Calculated properties

At the r²SCAN level, La₁₁AgAl₆B₆₀ (Pmm2, #25) shows a surface energy of the most stable facet and termination of 1.64 J/m2 and an Al fraction of the lowest-energy surface in top view of 13 %.

According to r²SCAN, CaYO2 (R-3m) has a surface energy of the most stable facet and termination of 0.61 J/m2 and a work function ϕ of the energetically favoured termination of the easiest-to-form crystal face of 3.40 eV.

According to r²SCAN, Sr2Hf3N5 (P21/m) has a surface energy of the most stable facet and termination of 0.89 J/m2.

At the r²SCAN level, BaSc4Ru4 (I4/mmm) shows a surface energy of the most stable facet and termination of 0.18 J/m2 and a work function ϕ of the energetically favoured termination of the easiest-to-form crystal face of 2.35 eV.

According to r²SCAN, ScIn₂O₂ (R-3m, #166) has a surface energy of the most stable facet and termination of 0.21 J/m2 and a work function ϕ of the energetically favoured termination of the easiest-to-form crystal face of 3.33 eV.

At the r²SCAN level, Sc2ThN3 (P-3m1) shows a surface energy of the most stable facet and termination of 0.96 J/m2 and a work function ϕ of the energetically favoured termination of the easiest-to-form crystal face of 1.88 eV.

According to r2SCAN+rVV10, CsSc12Si2Te12 (P2/m) has a surface energy of the most stable facet and termination of 0.37 J/m2.

According to r²SCAN, Sc₃₉N₃₄ (P-3m1, #164) has a surface energy of the most stable facet and termination of 1.06 J/m2 and a work function ϕ of the energetically favoured termination of the easiest-to-form crystal face of 4.79 eV.

According to r²SCAN, Ti₁₀Si₃B₁₇ (Cmcm, #63) (element: Si) has a surface energy of the most stable facet and termination of 1.77 J/m2 and a Si fraction of the lowest-energy surface in top view of 80 %.

At the r²SCAN level, Mn4AlB5 (Cmcm) shows a surface energy of the most stable facet and termination of 1.17 J/m2, a work function ϕ of the energetically favoured termination of the easiest-to-form crystal face of 4.21 eV and an Al fraction of the lowest-energy surface in top view of 88 %.

According to r²SCAN, SrCaIr₄ (P-3m1, #164) has a surface energy of the most stable facet and termination of 0.88 J/m2 and a work function ϕ of the energetically favoured termination of the easiest-to-form crystal face of 1.62 eV.

At the r²SCAN level, CsRh₅IrAl₄Te₂ (Pmmm, #47) shows a surface energy of the most stable facet and termination of 0.24 J/m2 and a work function ϕ of the energetically favoured termination of the easiest-to-form crystal face of 0.91 eV.

At the r²SCAN level, Mn₇Si₂B₆ (I-4m2, #119) shows a surface energy of the most stable facet and termination of 1.86 J/m2, a work function ϕ of the energetically favoured termination of the easiest-to-form crystal face of 4.97 eV and a Si fraction of the lowest-energy surface in top view of 88 %.

At the r2SCAN+rVV10 level, BaLa3SbTe3 (R3m) shows a surface energy of the most stable facet and termination of 0.88 J/m2.

At the r²SCAN level, CsPt₅SnTe₂ (Cmmm, #65) shows a surface energy of the most stable facet and termination of 0.25 J/m2 and a work function ϕ of the energetically favoured termination of the easiest-to-form crystal face of 0.90 eV.

According to r2SCAN+rVV10, MgSb₂ (Immm, #71) has a surface energy of the most stable facet and termination of 0.47 J/m2 and a work function ϕ of the energetically favoured termination of the easiest-to-form crystal face of 4.41 eV.

At the r²SCAN level, LaScGe (I4/mmm, #139) shows a surface energy of the most stable facet and termination of 0.63 J/m2 and a work function ϕ of the energetically favoured termination of the easiest-to-form crystal face of 2.28 eV.

According to r²SCAN, La₂GaN₂ (P4/nmm, #129) has a surface energy of the most stable facet and termination of 0.60 J/m2 and a work function ϕ of the energetically favoured termination of the easiest-to-form crystal face of 1.99 eV.

At the r²SCAN level, Ti5Re21Si3 (R3m) (element: Si) shows a surface energy of the most stable facet and termination of 2.33 J/m2 and a Si fraction of the lowest-energy surface in top view of 43 %.

At the r²SCAN level, BaMg₂Cu₉ (R-3m, #166) shows a surface energy of the most stable facet and termination of 0.42 J/m2 and a work function ϕ of the energetically favoured termination of the easiest-to-form crystal face of 2.16 eV.

According to r²SCAN, La₂AsF₂ (P-3m1, #164) has a surface energy of the most stable facet and termination of 0.54 J/m2 and a work function ϕ of the energetically favoured termination of the easiest-to-form crystal face of 1.77 eV.

At the r²SCAN level, BaCuN (C2/c, #15) shows a surface energy of the most stable facet and termination of 0.48 J/m2 and a work function ϕ of the energetically favoured termination of the easiest-to-form crystal face of 2.52 eV.

At the r2SCAN+rVV10 level, La5As4Se (Immm) shows a surface energy of the most stable facet and termination of 0.93 J/m2 and a work function ϕ of the energetically favoured termination of the easiest-to-form crystal face of 3.02 eV.

At the r²SCAN level, InGaO₂ (R-3m, #166) shows a surface energy of the most stable facet and termination of 0.42 J/m2 and a work function ϕ of the energetically favoured termination of the easiest-to-form crystal face of 3.03 eV.

According to r²SCAN, CaY₂Hf₃Te₃ (I4/mmm, #139) has a surface energy of the most stable facet and termination of 0.34 J/m2.

According to r2SCAN+rVV10, Cu₂CdSiS₄ (P2₁/m, #11) has a surface energy of the most stable facet and termination of 0.29 J/m2.

At the r²SCAN level, CaRe₉Ru₅₀ (Pm, #6) shows a surface energy of the most stable facet and termination of 1.42 J/m2.

According to r²SCAN, Ba₄Nb₁₂O₁₉ (Pmmm, #47) has a surface energy of the most stable facet and termination of 0.53 J/m2.

At the r²SCAN level, KZr₃N₄ (R-3m, #166) shows a surface energy of the most stable facet and termination of 0.62 J/m2 and a work function ϕ of the energetically favoured termination of the easiest-to-form crystal face of 2.49 eV.

At the r²SCAN level, Ni₉Pt (P4/nmm, #129) (element: Pt) shows a surface energy of the most stable facet and termination of 1.11 J/m2, a work function ϕ of the energetically favoured termination of the easiest-to-form crystal face of 5.26 eV and a Pt fraction of the lowest-energy surface in top view of 100 %.

According to r²SCAN, BaPdGe₃ (I4mm, #107) (element: Pd) has a surface energy of the most stable facet and termination of 0.64 J/m2 and a Pd fraction of the lowest-energy surface in top view of 1 %.

According to r²SCAN, BaTi₁₀Tc₈Ge₂ (P4/nmm, #129) has a surface energy of the most stable facet and termination of 0.20 J/m2 and a work function ϕ of the energetically favoured termination of the easiest-to-form crystal face of 2.46 eV.